Calculated properties

Within RPBE//r²SCAN+rVV10, the removal of one surface atom as GeCl2(g) on initially bare Ge(100), with buckled dimers (p(2×2)), after adsorbing 1.6 HCl per nm² (1.28 nm² cell) (remark: not checked against measurements; an upper bound) is found to have an energy cost of removal at the easiest site found, with any ligands abstracted from the surface of 2.45 eV.
The removal of one surface atom as SiBr(g) on Si0.5Ge0.5(100)-(2×1) with one H per dimer atom, after substituting Br for 3.3 H per nm² (1.23 nm² cell) was studied in RPBE//r²SCAN+rVV10 (remark: not checked against measurements; an upper bound; one random arrangement of the alloy), where its energy cost of removal at the easiest site found, with any ligands abstracted from the surface equals 4.49 eV.
Within r²SCAN+rVV10, the removal of one surface atom as AlBr3(g) on initially bare Al(111), after adsorbing 14.5 Br per nm² (0.83 nm² cell) (remark: not checked against measurements; a rebuilt layer, which a real surface needn't reach; an upper bound) is found to have an energy cost of removal at the easiest site found, with any ligands abstracted from the surface of 0.26 eV.
The removal of one surface atom as H2O(g) on initially bare wurtzite ZnO(10-10), after adsorbing 1.5 HF per nm² (1.34 nm² cell) was studied in r²SCAN+rVV10 (remark: not checked against measurements; an upper bound), where its energy cost of removal at the easiest site found, with any ligands abstracted from the surface equals 2.11 eV.
Within r²SCAN+rVV10, the removal of one surface atom as H2O(g) on F-terminated α-cristobalite SiO2(101) surface (4.9 F/nm²) after adsorption of 2.5 HF molecules per nm² (1.63 nm² cell) (remark: not checked against measurements; a rebuilt layer, which a real surface needn't reach; an upper bound) is found to have an energy cost of removal at the easiest site found, with any ligands abstracted from the surface of 4.30 eV.
Within r²SCAN+rVV10, the removal of one surface atom as SiF3(g) on Si(111), with one H on each top Si atom, after adsorbing 2.6 HF per nm² (1.15 nm² cell) (remark: not checked against measurements; a rebuilt layer, which a real surface needn't reach; an upper bound) is found to have an energy cost of removal at the easiest site found, with any ligands abstracted from the surface of 3.08 eV.
Within r²SCAN+rVV10, the removal of one surface atom as H2O(g) on initially bare a-Al2O3 with 5.4 HF adsorbed per nm² (1.11 nm² cell) (remark: not checked against measurements; a rebuilt layer, which a real surface needn't reach; an upper bound; one patch of a glass that a learned potential made; the slab may be too thin) is found to have an energy cost of removal at the easiest site found, with any ligands abstracted from the surface of 1.44 eV.
The removal of one surface atom as RuF5(g) on F adsorbed on clean Ru(0001), coverage 23.8 nm⁻² (0.76 nm² cell) was studied in r²SCAN+rVV10 (remark: not checked against measurements; a rebuilt layer, which a real surface needn't reach; an upper bound), where its energy cost of removal at the easiest site found, with any ligands abstracted from the surface equals 2.61 eV.